1. TaRu3Ge2 in P4/mmm, uniaxially strained by -1.6% along [001]: PBEsol density of states within about 0.2 eV of the Fermi level 0.538 states/eV per atom, uniaxial stress, positive in tension -3.397 GPa
2. HgZnS2 in Pna2_1, (001)-plane biaxial strain: +2%, cell clamped out of plane: optB88-vdW calculated band gap 0.60 eV
3. Y2CuAg in Amm2: PET-OMat-S (machine-learned potential) lowest optical phonon at the zone centre (negative if imaginary) 97.51 cm⁻¹
4. TiNbSiC in P-6m2: PBEsol phonon-limited resistivity at 300 K 26.3 μΩ cm
5. Cu2TiAs2 in P-3m1, using the Cu2HfAs2 cell parameters: r²SCAN density of states within about 0.2 eV of the Fermi level 0.275 states/eV per atom
6. NaCuSe in Cmcm, under 2 GPa: PBEsol (remark: without LO-TO splitting) highest zone-center phonon frequency 322 cm-1
7. Cd4Se3O in P-43m: LAK mean electron effective mass 0.07 m_e
8. NbBTe in R-3m: rVV10 elastic constant C33 79.43 GPa, elastic constant C44 25.67 GPa, Poisson's ratio (Hill average) 0.223
9. AsNS2F6 in C2/m, under 1 GPa: PET-OMat-S+D3(BJ) (machine-learned potential) (remark: without LO-TO splitting) highest zone-center phonon frequency 1514 cm-1
10. VF2Cl2 in P2/c: r2SCAN+D3(BJ) volume 19.3 Å³/atom
11. CsRb2YI6 in R3: r²SCAN (remark: doubtful) hole mass (harmonic mean over directions) 5.292 m_e
12. SrH2PbO2Br2 in Cm: PBEsol mean electron effective mass 0.53 m_e